We ran r2SCAN+SOC on a neutral Pd vacancy ($\mathrm{V_{Pd}}$) in BiPdTi$_6$ (Pm$\bar{3}$) (32-atom cell, from the pure elements) (remark: doubtful: it includes the strain energy of another functional's geometry) and found that its formation energy is 4.70 eV. We ran vdW-DF-C09 on a neutral Ti vacancy in TiAl6 (C2/m) (56-atom cell, Ti-rich) (remark: doubtful: it includes the strain energy of another functional's geometry) and found that its formation energy is 1.83 eV. We ran GGA-PBEsol on Au3SnBi2 (Fmmm) and found that its compression modulus is 83 GPa. When a neutral Bi vacancy ($\mathrm{V_{Bi}}$) in BiFeO$_4$ (Cmmm) (24-atom cell, from the pure elements) is calculated with GGA-PBEsol (remark: doubtful), the formation energy is 4.95 eV. We ran rVV10 on TcF2Cl2 (Cmmm) and found that its electronic DOS in a window of about ±0.4 eV centered on the Fermi energy is 0.974 states/eV per atom. We ran HSE on the (010) face of marcasite-type osmium ditelluride (16.0 Å film) (remark: doubtful: it includes the strain energy of another functional's geometry) and found that its γ$_{surf}$ is 1.24 J m⁻². When a substitutional Ti impurity at the Cd site ($\mathrm{Ti_{Cd}}$) in zinc-blende cadmium sulfide (F$\bar{4}$3m) (1 in 16) is calculated with mTASK (remark: doubtful), the total spin magnetic moment of the cell is 2 Bohr magnetons and the maximum local spin moment is 1.682 Bohr magnetons. When a substitutional Ga impurity at the Be site ($\mathrm{Ga_{Be}}$) in CuBeCsS$_2$ (Cmme) (1 in 8) is calculated with GGA-PBEsol, the energy of substitution is 1.93 eV. We ran r²SCAN on the (110) face of BiIrP (P2$_1$/c) (8.6 Å film) and found that its E$_{vac}$ − E$_F$ is 4.22 eV. When Ni$_9$Nb$_3$Ti$_2$Zr (P1) is calculated with r²SCAN, the formation energy from the elements is -0.20 eV per atom. When a (0001)-oriented film of Mo$_2$Ta$_5$ (about 13 Å thick ({111} on the underlying cubic axes), with Nb for the outermost Ta) is calculated with MS0, the E$_{vac}$ − E$_F$ is 3.49 eV. When β-indium monoselenide is calculated with rev-vdW-DF2 (remark: doubtful: the gap is so narrow that the bands may be inverted), the electron band mass is 0.05 m_0. When InSe (phase not stated) is measured, the electron mass is 0.143 m_e. We ran r2SCAN+rVV10 on a neutral Co-on-Ta antisite in TaIrCoAl (P4mm) (32-atom cell, from the pure elements) and found that its formation energy is 0.91 eV. When Al$_4$Cu$_3$Ti$_7$ (P4mm) is calculated with r2SCAN-L (remark: doubtful: it includes the strain energy of another functional's geometry), the formation energy from the elements is -0.28 eV per atom. When a neutral P vacancy ($\mathrm{V_{P}}$) (4-fold site) in AlNi$_4$La$_2$P$_3$ (P$\bar{4}$m2) (30-atom cell) is calculated with r²SCAN, the electronic DOS in a window of about ±0.4 eV centered on the Fermi energy is 0.647 states/eV per atom. When Ag$_6$Zn$_7$Li (Amm2) is calculated with GGA-PBEsol (remark: doubtful: it relaxed to a cell whose proportions differ from the given one's by over 8%), the electronic DOS in a window of about ±0.4 eV centered on the Fermi energy is 0.246 states/eV per atom and the formation energy referenced to the I4/mmm phases of Li$_4$Ag$_3$ and Zn$_4$Ag$_3$ is -31.00 meV atom⁻¹.